First-principles data

formula, measured, theory, remark, result
cubic Ge(110) with a rhombohedral NiS(02-21) overlayer, -, r2SCAN+rVV10, -, shortest distance across 2.31 Å; interface dipole 0.70 eV
a-HfSiO4/Pd3Ni interface, -, r2SCAN with HSE06 band edges, a learned potential made the glass; doubtful, hole barrier 3.623 eV
orthorhombic PtO2(010) with an A15 Nb3Te(110) overlayer, -, r2SCAN+rVV10, this method failed a lab check: work of separation, work of separation 9.48 J/m²
Sc(0001)/MnP-type NiSi(111) interface, -, r2SCAN+rVV10, -, spacing 1.48 Å
1L-PdS2/1L-PtS2, -, r2SCAN+rVV10 with HSE06 band edges, -, electron barrier from the lower sheet into the upper 0.197 eV
a-ZrO2/crystalline TiAlN2 interface, -, r2SCAN, a learned potential made the glass; this method failed its lab check, effective work function 3.449 eV
rhombohedral NaErS2(0001) with a rhombohedral Sb2TeSe2(0001) overlayer, -, r2SCAN+rVV10, -, work of separation 0.35 J/m²; shortest distance across 3.30 Å
W3Os on amorphous ZrO2, -, r2SCAN, a learned potential made the glass; this method failed a lab check: effective work function on HfO₂, effective work function 4.165 eV
trigonal BaMg2Bi2(0001) with a cubic LaPt2(111) overlayer, -, r2SCAN+rVV10, this method failed a lab check: work of separation, work of separation 1.98 J/m²
monoclinic ScAl3N4(010) [wurtzite (11-20)] with a rhombohedral InBO3(10-11) overlayer, -, r2SCAN+rVV10, -, work of separation 2.10 J/m²; shortest distance across 1.48 Å; interface dipole 0.61 eV
SrSn0.25Ti0.75O3/AgNb0.25Sb0.75O3 on AgTaO3(001), -, a dielectric-dependent hybrid + spin-orbit coupling, this method failed a lab check: barrier for electrons, electron barrier from the first layer into the second -1.076 eV
orthorhombic ZrGeTe4(010) with a cubic Si(110) overlayer, -, r2SCAN+rVV10, -, work of separation 0.75 J/m²; shortest distance across 2.67 Å; interface dipole 0.73 eV
P-1 Nb2Se9(010) on Pnma MoO3(100), -, r2SCAN+rVV10 with HSE06 band edges, -, valence offset (film less substrate) 2.50 eV; conduction offset (film less substrate) 0.79 eV
Fm-3m ThP(100) on R-3c InF3(11-20), -, r2SCAN+rVV10, -, shortest distance across 2.10 Å; interface dipole -2.94 eV
α-W(110)/tetragonal SnO(001), -, r2SCAN+rVV10 with HSE06 band edges, this method failed a lab check: a barrier's change between two metals on one substrate, electron barrier 0.00 eV; hole barrier 0.24 eV
α-Al(110) with a cubic HfO2(110) (distorted by relaxation) overlayer, -, r2SCAN+rVV10, this method missed its lab check, static permittivity of the film's bulk crystal along the normal 31.9; electronic permittivity of the film's bulk crystal along the normal 4.93
cubic CdSe(110) with a cubic RuAl(110) overlayer, -, r2SCAN+rVV10, -, shortest distance across 2.50 Å; interface dipole 0.34 eV
hexagonal Ti2AlC(0001) with a rhombohedral As(0001) overlayer, -, r2SCAN+rVV10, -, work of separation 2.36 J/m²; shortest distance across 2.49 Å; contact potential -0.52 eV
Fm-3m HfN(100) on Pnna GeAsSe(001), -, r2SCAN+rVV10, this method failed a lab check: work of separation, work of separation 1.16 J/m²
zinc-blende ZnTe(110)/orthorhombic BiInO3(010) heterojunction, -, r2SCAN+rVV10 with HSE06 band edges, -, valence offset (film less substrate) 1.64 eV
Al(111) on AlN(11−20) (wurtzite structure), Al on AlN: Schottky barrier for electrons 1.76 eV (film), r2SCAN+rVV10 with HSE06 band edges, -, electron barrier 2.32 eV
cubic PtAl(100)/cubic AlP(100), -, r2SCAN+rVV10 with HSE06 band edges, this method failed a lab check: a barrier's change between two metals on one substrate, electron barrier 1.01 eV; hole barrier 1.25 eV
ZrSi2-type HfGe2(010)/cubic CdF2(110), -, r2SCAN+rVV10 with HSE06 band edges, this method failed a lab check: a barrier's change between two metals on one substrate, electron barrier -0.05 eV; hole barrier 5.28 eV
hexagonal Mg(0001) with a delafossite PtCoO2(01-12) overlayer, -, r2SCAN+rVV10, -, work of separation 2.58 J/m²; shortest distance across 2.02 Å; contact potential 1.21 eV
cubic SnTe(100) with a trigonal ZrSe2(0001) overlayer, -, r2SCAN+rVV10, -, work of separation 0.41 J/m²; shortest distance across 3.31 Å; interface dipole 1.04 eV
TaV2 contact to H-terminated diamond(001), -, r2SCAN with HSE06 band edges, this method failed its lab check, electron barrier 3.97 eV; hole barrier 1.33 eV
tetragonal MoO2(101) with a fcc Pd(111) overlayer, -, r2SCAN+rVV10, -, work of separation 2.55 J/m²; shortest distance across 2.11 Å
C15 LuIr2(110) with a tetragonal Sn(101) overlayer, -, r2SCAN+rVV10, -, work of separation 3.29 J/m²; shortest distance across 2.63 Å; contact potential -0.38 eV
triclinic Te3SeO8(001) with an α-Al(110) overlayer, -, r2SCAN+rVV10, this method failed a lab check: work of separation, work of separation 0.67 J/m²
tetragonal BaMoO4(101) with an orthorhombic PdSi(011) overlayer, -, r2SCAN+rVV10, -, shortest distance across 1.74 Å; interface dipole 3.16 eV
hexagonal BN(0001) with a cubic ScAl3(111) overlayer, -, r2SCAN+rVV10, -, shortest distance across 3.67 Å; interface dipole 0.49 eV
"C49-TiSi2 contact to Si(110), with interfacial F", -, r2SCAN with HSE06 band edges, this method failed its lab check, electron barrier 0.34 eV; hole barrier 0.78 eV